With r²SCAN, we obtain for promethium sesquisulfide [R-3c, No. 167] (remark: 4f moments left out) a magnetic moment of 0.00 μ_B/atom. Calculations on Hf₂AsTe₂ [R-3m, No. 166] with r²SCAN yield a magnetic moment of 0.00 μ_B/atom. With r²SCAN, we obtain for Y₂AsS [R-3m, No. 166] a magnetic moment of 0.00 μ_B/atom. Calculations on potassium chromite [P6₃/mmc, No. 194] with r2SCAN+U yield a magnetic moment of 0.00 μ_B/atom. With r²SCAN, we obtain for Mn₆LuGe₆ [P6/mmm, No. 191] a magnetic moment of 0.00 μ_B/atom. With r2SCAN+U, we obtain for BiMn2O2(PO4) [Pnma] a magnetic moment of 0.00 μ_B/atom. Calculations on Sr2Zn3 [Cmcm] with r²SCAN yield a magnetic moment of 0.00 μ_B/atom. Calculations on La2SbI2 [P-3m1] with rev-vdW-DF2 yield a magnetic moment of 0.00 μ_B/atom. With r2SCAN+rVV10, we obtain for sodium metathioborate [R-3c, No. 167] a magnetic moment of 0.00 μ_B/atom. With r2SCAN+rVV10, we obtain for monazite-type CaSeO4 [P21/c] a magnetic moment of 0.00 μ_B/atom. With r²SCAN, we obtain for Bi₆In₂Sr₅ [Pbam, No. 55] a magnetic moment of 0.00 μ_B/atom. Calculations on SrP₈ [P-1, No. 2] with r²SCAN yield a magnetic moment of 0.00 μ_B/atom. Calculations on SrBaO₂ [R-3m, No. 166] with vdW-DF3-opt2 yield a magnetic moment of 0.00 μ_B/atom. With B3LYP, we obtain for AgCd2AlO4 [Pmn21] a magnetic moment of 0.00 μ_B/atom. Calculations on Ba2CuS3 [Immm] with r²SCAN yield a magnetic moment of 0.00 μ_B/atom. With r²SCAN, we obtain for ZnTi₂N [Cmcm, No. 63] a magnetic moment of 0.00 μ_B/atom. With r2SCAN+rVV10, we obtain for Cu₂TmGe₂ [I4/mmm, No. 139] (remark: 4f moments left out) a magnetic moment of 0.00 μ_B/atom. With r2SCAN+rVV10, we obtain for Al₆RhLa [P4/mmm, No. 123] a magnetic moment of 0.00 μ_B/atom. With r²SCAN, we obtain for NiPr₂ [C2/m, No. 12] (remark: 4f moments left out) a magnetic moment of 0.15 μ_B/atom. With HSEsol, we obtain for ZrIn₂Se₃ [P2₁/m, No. 11] a magnetic moment of 0.00 μ_B/atom. Calculations on V₂NbB₄ [Immm, No. 71] with r²SCAN yield a magnetic moment of 0.00 μ_B/atom. With r2SCAN+rVV10, we obtain for In₃La₂Ca [P-3m1, No. 164] a magnetic moment of 0.00 μ_B/atom. With r²SCAN, we obtain for Cr₄Zr₂Si₅ [Ibam, No. 72] a magnetic moment of 0.00 μ_B/atom. Calculations on IrRhB [Pnma, No. 62] with r²SCAN yield a magnetic moment of 0.00 μ_B/atom. Calculations on monoclinic Bi₂Te₄O₁₁ with HSE06 yield a magnetic moment of 0.00 μ_B/atom. With r2SCAN+rVV10, we obtain for Bi₂MnY₆ [P-62m, No. 189] a magnetic moment of 0.15 μ_B/atom. With PBE0, we obtain for LiNaTe [Pnma, No. 62] a magnetic moment of 0.00 μ_B/atom. With r²SCAN, we obtain for IrScSb [Pnma, No. 62] a magnetic moment of 0.00 μ_B/atom. Calculations on In₅AgS₈ [F-43m, No. 216] with r²SCAN yield a magnetic moment of 0.00 μ_B/atom. With r²SCAN, we obtain for Zr6CoBi2 [P-62m] a magnetic moment of 0.00 μ_B/atom. Calculations on cubic antiperovskite Na₃OI with r²SCAN yield a magnetic moment of 0.00 μ_B/atom. With r²SCAN, we obtain for ReMg₃H₇ [P6₃/mmc, No. 194] a magnetic moment of 0.00 μ_B/atom.